RuTaSc [I4/mmm]; r2SCAN meta-GGA; imaginary part of the dielectric constant due to interband transitions at 3 eV 21; imaginary part of the dielectric constant due to interband transitions at 5 eV 12